We ran HISS on O-site F in amorphous In-Ga mixed oxide ([In]:[Ga] = 1:2) (oxygen position formerly bound to gallium (1.78 Å) and indium (2.05, 2.12 Å), electron chemical potential at the CBM, atomic references ½F$_2$ and ½O$_2$) (remark: a learned potential made the glass; not checked against measurements; one site in one model) and found that its energy of formation for charge state +1 is -0.09 eV.
We ran HSE06 (relaxed in HSE06) on the O-site N dopant in low-density a-InGaZnO$_4$ (5.53 g/cc) (fourfold O site in the pristine host with Zn at 1.98 Å and In at 2.15, 2.40 and 2.40 Å, E$_F$ = E$_C$, ½N$_2$ and ½O$_2$ as references) (remark: a learned potential made the glass; not checked against measurements, and a related check on crystals missed; one site in one model) and found that its energy of formation for charge state +1 is 4.68 eV, its energy of formation for charge state 0 is 4.60 eV and its energy of formation for charge state -1 is 3.90 eV.
When Mo(321) with adsorbed CH$_2$CHCC is calculated with rev-vdW-DF2 (remark: this method missed its lab check), the formation energy relative to CH$_4$(g) and H$_2$(g) is 2.53 eV.
We ran DFT (r2SCAN) on nitrogen vacancy (V_N) in the vicinity of the Si$_4$O$_5$N$_2$/Si(001) interface (a-Si$_4$O$_5$N$_2$, 3.0 Å from interface 2, 3-Si-bonded site, E$_F$ at Si VBM, chemical potential from the N$_2$ molecule) (remark: one site in one model; probably a metastable form; not checked against measurements) and found that its formation energy for a defect charge of 0 is 4.64 eV.
When a missing Rh atom in the fcc Rh(100) surface (unreconstructed surface, larger 175-site supercell) is calculated with RPBE (remark: not checked against measurements), the energy of formation, E$_f$, measured from the bulk is 0.62 eV.
We ran rev-vdW-DF2 on Ir(211) with adsorbed CHCHC (remark: this method missed its lab check) and found that its formation energy relative to CH$_4$(g) and H$_2$(g) is 2.10 eV.
When Si$_2$ on Si-terminated C54-TiSi$_2$(111) is calculated with RPBE//rev-vdW-DF2 (remark: the same calculation in rev-vdW-DF2 missed its lab check), the formation energy relative to SiH$_4$(g) and H$_2$(g) is 0.15 eV.
We ran optB88-vdW//rev-vdW-DF2 on BC adsorbed on Si-terminated IrSi(011) (axes b < a < c) (remark: the same calculation in rev-vdW-DF2 missed its lab check; the surface itself rearranges) and found that its formation energy (gas-phase references: BH$_3$, CH$_4$, H$_2$) is 1.80 eV.
When CCC(CH3)CO adsorbed on Ru(10-15) is calculated with RPBE//rev-vdW-DF2 (remark: the same calculation in rev-vdW-DF2 missed its lab check), the formation energy (gas-phase references: CH$_4$, H$_2$O, H$_2$) is 6.33 eV.
We ran DD-PBE0 on interstitial O in amorphous In-Ga-Zn oxide (In:Ga:Zn = 2:3:1) (at a site where it rests at charge 0 as a peroxide ion, with O bonded to Ga at 1.93 Å, Ga at 1.96 Å, and O bonded to Ga at 2.00 Å, Ga at 2.07 Å, Fermi level at the conduction band minimum, against ½O2) (remark: a learned potential made the glass; not checked against measurements, and a related check on crystals missed; a single hole may be bound too weakly; one site in one model; includes a lasting rearrangement of the glass) and found that its energy of formation for charge state -1 is 0.29 eV.
We ran rev-vdW-DF2 on ring-C6 adsorbed on Al/Rh-terminated RhAl(110) (ring-C6: a ring of bare carbon atoms) (remark: this method missed its lab check) and found that its formation energy relative to CH$_4$(g) and H$_2$(g) is 12.82 eV.
When CH$_3$C(CH)NC(CH$_3$)N adsorbed on the Al/Ni termination of NiAl(110) is calculated with RPBE//rev-vdW-DF2 (remark: the same calculation in rev-vdW-DF2 missed its lab check), the formation energy (gas-phase references: CH$_4$, NH$_3$, H$_2$) is 7.53 eV.
When adsorbed CH$_3$N on the Al-terminated γ-TiAl(110) surface is calculated with RPBE//rev-vdW-DF2 (remark: the same calculation in rev-vdW-DF2 missed its lab check), the formation energy (gas-phase references: CH$_4$, NH$_3$, H$_2$) is 0.81 eV.
When O interstitial in amorphous In-Zn-O (In:Zn = 1:3) (at a site where it rests at charge 0 as a peroxide ion, with O bonded to Zn at 1.98 Å, Zn at 2.04 Å, Zn at 2.42 Å, and O bonded to Zn at 1.98 Å, Zn at 2.04 Å, Fermi level at the conduction band minimum, against ½O2) is calculated with HSE06 (relaxed in HSE06) (remark: a learned potential made the glass; not checked against measurements, and a related check on crystals missed; one site in one model), the energy of formation for charge state 0 is 0.65 eV, the energy of formation for charge state -1 is 0.83 eV and the energy of formation for charge state -2 is -0.12 eV.
We ran hybrid DFT (HSE06) on N_O in amorphous In-Ga-Zn-O (In:Ga:Zn = 3:1:1) (O site with In nearest neighbors at 2.12, 2.24, 2.34 and 2.37 Å before doping, E$_C$ − E$_F$ = 0, energies referred to ½N$_2$ and ½O$_2$) (remark: a learned potential made the glass; not checked against measurements, and a related check on crystals missed; one site in one model; includes a lasting rearrangement of the glass) and found that its energy of formation for charge state +1 is 4.80 eV.
We ran optB88-vdW//rev-vdW-DF2 on CNH$_2$ adsorbate on NiSi$_2$(111), Si-terminated (remark: the same calculation in rev-vdW-DF2 missed its lab check) and found that its formation energy (gas-phase references: CH$_4$, NH$_3$, H$_2$) is 2.41 eV.
We ran DFT (r2SCAN) on an interstitial N2 molecule in amorphous In-Ga-Zn oxide (In:Ga:Zn = 2:1:2) (mean over sites beside voids, Fermi level at the conduction band minimum, against N2 gas) (remark: a learned potential made the glass; not checked against measurements; without dispersion) and found that its energy of formation for charge state 0 is 0.89 eV.
When B adatom on the Si-terminated (10$\bar{1}$2) surface of TaSi$_2$ is calculated with optB88-vdW//rev-vdW-DF2 (remark: the same calculation in rev-vdW-DF2 missed its lab check), the formation energy relative to BH$_3$(g) and H$_2$(g) is -0.85 eV.
When one added water molecule (whole or as two hydroxyls) in amorphous In-Zn oxide (In:Zn = 1:2) (mean over sites beside voids, Fermi level at the conduction band minimum, against water vapour) is calculated with HISS (remark: a learned potential made the glass; not checked against measurements, and a related check on crystals missed; without dispersion), the formation energy (charge 0, as two hydroxyls) is -1.05 eV and the formation energy (charge 0, as a whole molecule) is -0.29 eV.
When Ta(CH$_3$) adsorbate on Al$_3$Ta(110), Al-terminated is calculated with optB88-vdW//rev-vdW-DF2 (remark: the same calculation in rev-vdW-DF2 missed its lab check), the formation energy, ΔE$_{form}$, using solid Ta, CH$_4$ gas and H$_2$ gas as references is 1.98 eV.
When interstitial O in amorphous In-Ga-Zn oxide (In:Ga:Zn = 1:4:1) (at a site where it rests at charge 0 as a peroxide ion, with O bonded to Ga at 2.06 Å, In at 2.26 Å, Zn at 2.29 Å, and O bonded to Ga at 1.97 Å, In at 2.17 Å, Fermi level at the conduction band minimum, against ½O2) is calculated with HISS (remark: a learned potential made the glass; not checked against measurements, and a related check on crystals missed; one site in one model), the energy of formation for charge state 0 is 1.22 eV and the energy of formation for charge state -2 is -2.00 eV.
When F_O in amorphous In-Ga-Zn-O (In:Ga:Zn = 3:1:2) (at an O site originally bonded to Zn at 1.94 Å, Ga at 1.95 Å, Zn at 2.06 Å, In at 2.24 Å, Fermi level at the conduction band minimum, against ½F2 and ½O2) is calculated with HISS (remark: a learned potential made the glass; not checked against measurements; one site in one model; may include the glass's own relaxation), the energy of formation for charge state +1 is -0.24 eV.
We ran hybrid DFT (HSE06) on (N$_2$)_i in amorphous In–Ga–Zn–O (In:Ga:Zn = 2:2:1) (at the edge of a void, where it stays intact as N$_2$ at net charge 0, neither N attached to a metal, electron chemical potential at the CBM, N$_2$ gas reservoir) (remark: a learned potential made the glass; not checked against measurements; without dispersion; one site in one model) and found that its energy of formation for charge state 0 is 0.44 eV.
When TiCpNCl3 adsorbed on N/Ti-terminated TiN(100) is calculated with rev-vdW-DF2 (remark: this method missed its lab check), the ΔE$_f$ (vs. Ti(s), CH$_4$(g), HCl(g), NH$_3$(g), H$_2$(g)) is -1.32 eV.
We ran optB88-vdW//rev-vdW-DF2 on AlH$_3$Cl adsorbed on the Al/Ir termination of IrAl(110) (remark: the same calculation in rev-vdW-DF2 missed its lab check; a bond is so stretched that an adsorbate may be little more than its pieces) and found that its formation energy, ΔE$_{form}$, using solid Al, HCl gas and H$_2$ gas as references is -3.84 eV.
We ran hybrid DFT (HSE06) on O-site Cl in amorphous In-Ga mixed oxide ([In]:[Ga] = 1:1) (O site with bonds to Ga (1.84, 1.84 Å) and In (2.18 Å) before defect formation, ε$_F$ at the CBM, μ = ½E(Cl$_2$) and ½E(O$_2$)) (remark: a learned potential made the glass; not checked against measurements; one site in one model) and found that its energy of formation for charge state +1 is 2.21 eV.
When Mo((CH3)3CN)(NH) adsorbed on Mo/N-terminated β-Mo2N(001) is calculated with RPBE//rev-vdW-DF2 (remark: the same calculation in rev-vdW-DF2 missed its lab check; the program warned about an electronic state), the formation energy referenced to solid Mo and gas-phase CH$_4$, NH$_3$ and H$_2$ is 3.60 eV.
When a neutral $\mathrm{V_{Si}}$ center in titanium carbosilicide (P6$_3$/mmc) is calculated with DFT (r2SCAN) (remark: not checked against measurements), the defect formation energy with the Si chemical potential set to bulk Si is 2.04 eV.
We ran r²SCAN+rVV10//rev-vdW-DF2 on adsorbed CH$_3$CHCH on Al-terminated θ-CuAl$_2$(001) (remark: the same calculation in rev-vdW-DF2 missed its lab check) and found that its formation energy relative to CH$_4$(g) and H$_2$(g) is 2.13 eV.
We ran optB88-vdW//rev-vdW-DF2 on NH adsorbed on the Co/Si termination of CoSi(100) (remark: the same calculation in rev-vdW-DF2 missed its lab check) and found that its formation energy relative to NH$_3$(g) and H$_2$(g) is -0.19 eV.
We ran DD-PBE0 on N on O's site in amorphous In-Ga-Zn oxide (In:Ga:Zn = 1:1:2) (at an O site originally bonded to Zn at 1.96 Å, Zn at 1.97 Å, Zn at 2.12 Å, In at 2.17 Å, Fermi level at the conduction band minimum, against ½N2 and ½O2) (remark: a learned potential made the glass; not checked against measurements, and a related check on crystals missed; a single hole may be bound too weakly; one site in one model) and found that its energy of formation for charge state 0 is 4.56 eV.
When one added water molecule (whole or as two hydroxyls) in amorphous Ga-Zn oxide (Ga:Zn = 1:5) (at a site beside a void where it rests at charge 0 as two hydroxyls, with O bonded to Zn at 1.95 Å, Zn at 1.96 Å, and O bonded to Zn at 2.02 Å, Ga at 2.05 Å, Zn at 2.06 Å, Fermi level at the conduction band minimum, against water vapour) is calculated with HISS (remark: a learned potential made the glass; not checked against measurements, and a related check on crystals missed; without dispersion; one site in one model), the energy of formation for charge state 0 is -1.46 eV.